Simulation summary

We ran HSE06 hybrid DFT on interstitial Ru in ZnTe [F-43m] (remark: a lower state may be missing; this method missed its lab check on levels) and found that its ZPL energy for electron capture by the +1 charge state is 1.53 eV, its relaxation energy E_rel (electron capture, initial charge +1) is 0.34 eV, its mean energy of the phonons coupled to electron capture by a center of charge +1 is 15 meV, its lower limit of the Huang-Rhys parameter for electron capture at q = +1 is 22.8, its classical electron capture barrier for charge state +1 is 1.05 eV and its PL peak position for radiative electron capture by the +1 charge state is 1.19 eV.
We ran DD-RSH-CAM on Y on Hf's site in HfSiO4 [I41/amd] (remark: a lower state may be missing; a charge may not be stable; this method missed its lab check on levels) and found that its ZPL energy for electron capture by the 0 charge state is 7.37 eV, its relaxation energy E_rel (electron capture, initial charge 0) is 1.47 eV, its mean energy of the phonons coupled to electron capture by a center of charge 0 is 77 meV, its lower limit of the Huang-Rhys parameter for electron capture at q = 0 is 19.1, its classical electron capture barrier for charge state 0 is 5.92 eV and its PL peak position for radiative electron capture by the 0 charge state is 5.90 eV.